Calculated properties

* Sr2GeO4 [I4/mmm]: r²SCAN average volume per atom 13.0 Å^3/atom
* tetragonal Ga3CuP2Se2 [No. 115], constrained to the CuAl3P2Se2 lattice: HLE17 computed min. direct gap 0.960 eV
* monoclinic Y2O3 (yttrium sesquioxide) [No. 12]: r²SCAN mass per unit volume 5.541 g/cm³, average nearest-neighbor distance 2.270 Å, average bond length from Y to its 7 closest atoms 2.373 Å; vs experiment: Y2O3 (cubic, Ia-3): density = 5.03 g/cm³ (X-ray density)
* Ti4Pt4Pb3Si [Amm2]: PET-OMAD-S (machine-learned potential) lowest Γ-point phonon frequency excluding acoustic modes (imaginary reported as negative) 61.12 1/cm, κl,avg (300 K) 7.244 W/(m·K), Tr(κL)/3 at room temperature with zero isotopic mass variance 7.287 W/(m·K)
* tetragonal BaTeSe2 [No. 99]: HSE12s average volume per atom 31.6 Å^3/atom
* orthorhombic CdSr2P2 [No. 36]: PET-MAD-S 1.6 (machine-learned potential) lowest Γ-point phonon frequency excluding acoustic modes (imaginary reported as negative) 73.05 1/cm
* TiIn6 [Fm-3m], on the lattice of ZrIn6: r²SCAN (remark: doubtful) maximum local spin moment 0.379 μB
* rhombohedral GeSc2Te4 [No. 160]: rVV10 E_form -0.84 eV/atom
* rhombohedral RbSbTe2 [No. 160]: r²SCAN computed band gap Eg 0.85 eV
* tetragonal In4Ni2Y [No. 139]: HSE (remark: without LO-TO splitting) highest phonon wavenumber at q = 0 (without LO–TO splitting) 206 1/cm
* monoclinic TlRbTeSe4 [No. 8]: HSE computed band gap Eg 1.41 eV
* ScZr3Ga2 [P-4m2]: r²SCAN ρλ along the c-axis 28.74 10⁻¹⁶ Ω m²
* rhombohedral ZrNbCN [No. 160], constrained to the VZrCN lattice: PET-OMat-S (machine-learned potential) lowest Γ-point phonon frequency excluding acoustic modes (imaginary reported as negative) 187.5 1/cm
* tetragonal ordered K3Au2Br0.5Cl0.5 [No. 139]: HSE Debye temperature from elastic constants 136.1 K
* orthorhombic GeS2 (germanium disulphide) [No. 43], uniaxial [010] strain of +0.8%: PET-OMAD-S (machine-learned potential) lowest Γ-point phonon frequency excluding acoustic modes (imaginary reported as negative) 38.98 1/cm
* Zn2Cd2SeS2Te [Cm]: SOGGA (remark: doubtful: it includes the strain energy of another functional's geometry) E_form -0.51 eV/atom
* monoclinic ordered Sn0.5Si0.5SSe [No. 5], constrained to the GeSiS2Se2 lattice: HSE computed min. direct gap 2.825 eV
* CuGa2AsTe2 [I-4m2]: GGA-PBEsol (remark: without LO-TO splitting) highest phonon wavenumber at q = 0 (without LO–TO splitting) 245 1/cm
* Ag3AuS2 [R32]: DFT-LDA (remark: doubtful: it includes the strain energy of another functional's geometry) E_form -0.01 eV/atom
* tetragonal ordered BaSe0.5Te0.5 [No. 123]: DFT-LDA E_form -2.03 eV/atom
* tetragonal ordered Hg0.5Zn0.5Se [No. 115], under 1.5 GPa: Stillinger-Weber (force field) average volume per atom 24.7 Å^3/atom
* tetragonal Al3NiAg2 [No. 123], constrained to the Rh2NiAl3 lattice: r²SCAN average nearest-neighbor distance 2.520 Å, average distance from the Ag site to its 14 nearest neighbors 2.757 Å
* Pd2PtAu [P4/mmm]: GGA-PBEsol (remark: without LO-TO splitting) highest phonon wavenumber at q = 0 (without LO–TO splitting) 204 1/cm
* trigonal In3Ba3Ge2SbO14 [No. 150]: r²SCAN-L harmonic mean of the directional hole effective masses 4.552 m_0